Computed values

| Compound | System | Theory | Remark | Result |
|---|---|---|---|---|
| 8-formula-unit perovskite BaZrO3 cell containing 1 Y in place of Zr and 1 H on interstitial sites | most stable configuration found, fully relaxed, P1 symmetry, pseudocubic a ≤ b ≤ c, clamped single-domain values at 0 K | DFT (PBEsol) | not checked against measurements; the cell is polar, so this may be a frozen ferroelectric's response | b-axis relative permittivity between −1 and +1 MV/cm 61.0; field-induced polarization at 1 MV/cm along the b axis, for the stiffer field polarity 5.22 μC/cm2; energy stored per unit volume in a 1 MV/cm field along the stiffer of the ±b directions 2.58 J/cm³; change in polarization on applying 1 MV/cm along the softer of the ±b directions 5.41 μC/cm2; stored energy density at 1 MV/cm along the b axis for the softer field polarity 2.69 J/cm³ |
| W-substituted TiO2 (rutile phase, 2 W replacing Ti, 1 Ti vacancy, 16 f.u. cell) | lowest arrangement found, stress-free, space group Fmmm, the ideal rutile cell's axes a ≤ b, single domain at 0 K and fixed strain | r2SCAN+rVV10 with PBEsol's Born charges and ε∞ | this method missed its lab check; functionals disagree on whether it's polar; undoped rutile TiO2 comes out much too soft | ε_r along c between E = −1 and +1 MV/cm 204; P_ind along c (E = 1 MV/cm) 17.95 μC/cm2; energy storage density at 1 MV/cm along c 7.10 J/cm³ |
| Na-doped KTaO3 perovskite (4 Na replacing K per 8 f.u.) | one quasi-random cell, stress-free, space group Pmm2, pseudocubic axes a ≤ b ≤ c, single domain at 0 K and fixed strain | r2SCAN+rVV10 with PBEsol's Born charges and ε∞ | this method missed its lab check; functionals give different space groups; the soft mode is very sensitive to the pseudopotentials | b-axis relative permittivity between −1 and +1 MV/cm 187; b-axis polarization induced by an electric field of 1 MV/cm 16.44 μC/cm2; stored energy density at 1 MV/cm along the b axis 5.51 J/cm³ |
| perovskite CaTiO3 with 1 In_Ti and 1 Nb_Ti substitutions in 8 formula units | most stable configuration found, fully relaxed, P1 symmetry, pseudocubic a ≤ b ≤ c, clamped single-domain values at 0 K | DFT (PBEsol) | the same calculation in r2SCAN+rVV10 missed its lab check; the cell is polar, so this may be a frozen ferroelectric's response; r2SCAN+rVV10 overestimates undoped CaTiO3's permittivity | large-signal permittivity along a over ±1 MV/cm 163; dielectric polarisation induced along a by a 1 MV cm⁻¹ field in the lower-permittivity sense 10.53 μC/cm2; W_st (1 MV/cm, E ∥ a, stiffer sense) 4.42 J/cm³; electric-field-induced polarisation at 1 MV/cm along the softer of the ±a directions 18.20 μC/cm2; energy stored per unit volume at 1 MV/cm along a, in the more easily polarised sense 6.48 J/cm³ |
| anatase-phase TiO2 in which 1 La and 1 V replace Ti atoms in a cell of 16 formula units | stress-free P1 cell, most stable atomic arrangement found, axes from the ideal anatase lattice (a ≤ b), evaluated for a single domain at 0 K with strain clamped | r2SCAN+rVV10 with PBEsol's Born charges and ε∞ | this method missed its lab check; seems to include a switch that may be irreversible; the cell is polar, so this may be a frozen ferroelectric's response | large-signal permittivity along a over ±1 MV/cm 116; dielectric polarisation induced along a by a 1 MV cm⁻¹ field in the lower-permittivity sense 9.46 μC/cm2; W_st (1 MV/cm, E ∥ a, stiffer sense) 3.01 J/cm³; electric-field-induced polarisation at 1 MV/cm along the softer of the ±a directions 10.88 μC/cm2; energy stored per unit volume at 1 MV/cm along a, in the more easily polarised sense 3.30 J/cm³ |
| Be-substituted rocksalt MgO (6 Be_Mg per 16-f.u. cell) | most stable configuration found, fully relaxed, P1 symmetry, pseudocubic a ≤ b ≤ c, clamped single-domain values at 0 K | r2SCAN+rVV10 with PBEsol's Born charges and ε∞ | not checked against measurements; the rock-salt cell is probably only metastable; the rock-salt cell is far from its ideal form; r2SCAN+rVV10 misses the rise in permittivity seen in real (Be,Mg)O films | ε_r along c between E = −1 and +1 MV/cm 22.2; polarization change ΔP from 0 to 1 MV/cm along the stiffer of the ±c directions 1.76 μC/cm2; electrostatic energy density stored under a c-axis field of 1 MV/cm in the stiffer sense 0.85 J/cm³; induced polarization P_ind at E = 1 MV/cm (along c, softer polarity) 1.99 μC/cm2; ESD at 1 MV/cm (along c, softer polarity) 1.04 J/cm³ |
| perovskite SrHfO3 with 2 Na for Sr and 1 O vacancy in 8 formula units | lowest arrangement found, stress-free, space group Pm, pseudocubic axes a ≤ b ≤ c, single domain at 0 K and fixed strain | DFT (PBEsol) | not checked against measurements | ε_r along c between E = −1 and +1 MV/cm 29.1; P_ind along c (E = 1 MV/cm) 2.49 μC/cm2; energy storage density at 1 MV/cm along c 1.24 J/cm³ |
| Cd-substituted rocksalt MgO (4 Cd_Mg per 16-f.u. cell) | single quasirandom supercell, lattice fixed at its zero-stress parameters, P1 symmetry, a ≤ b ≤ c in pseudocubic notation, single-domain state at 0 K | DFT-LDA | not checked against measurements; r2SCAN+rVV10 misses the rise in permittivity seen in real (Be,Mg)O films | ε_r along c between E = −1 and +1 MV/cm 14.6; P_ind along c (E = 1 MV/cm) 1.21 μC/cm2; energy storage density at 1 MV/cm along c 0.60 J/cm³ |